When the reaction O-H* + BBr3 → O-BBr2* + HBr (first ligand exchange) on SiO2(101) surface (α-cristobalite) bearing 4.9 OH/nm² as single silanols (in-plane supercell area 1.63 nm²) is calculated with transition-state theory on rev-vdW-DF2//r2SCAN+rVV10 (remark: r2SCAN+rVV10 missed its lab check on barriers), the log₁₀ of the rate of crossing the barrier from the gas, per free site, in s⁻¹, at p = 1 Torr and T = 200 °C is 4.1, the log₁₀ of the rate of crossing the barrier from the gas, per free site, in s⁻¹, at p = 1 Torr and T = 300 °C is 3.4, the log₁₀ of the rate of crossing the barrier from the gas, per free site, in s⁻¹, at p = 1 Torr and T = 400 °C is 2.9, the log10 of the rate constant in s⁻¹ from the adsorbed state at 100 °C is 9.5, the log10 of the rate constant in s⁻¹ from the adsorbed state at 200 °C is 10.1 and the log10 of the rate constant in s⁻¹ from the adsorbed state at 300 °C is 10.5.
When the etch step (*Si)2(*SiH)Si(CH3) + HCl(g) → (*Si)2SiCl(CH3) + *SiH2 (HCl breaking the Si-Si dimer bond) on H-Si(100) surface (2×1, 1 H on each dimer atom) (A_cell = 1.18 nm²) is calculated with transition-state theory on HSE06-D3(BJ)//r2SCAN+rVV10 (remark: r2SCAN+rVV10 missed its lab check on barriers), the base-10 logarithm of the reaction rate in s⁻¹ per unoccupied site, starting from the gaseous reactant at 1 Torr and 25 °C is -16.6, the base-10 logarithm of the reaction rate in s⁻¹ per unoccupied site, starting from the gaseous reactant at 1 Torr and 250 °C is -8.3, the base-10 logarithm of the reaction rate in s⁻¹ per unoccupied site, starting from the gaseous reactant at 1 Torr and 600 °C is -3.7, the log10 of the rate constant in s⁻¹ for reaction from the adsorbed state at 25 °C is -10.2 and the log10 of the rate constant in s⁻¹ for reaction from the adsorbed state at 250 °C is -0.8.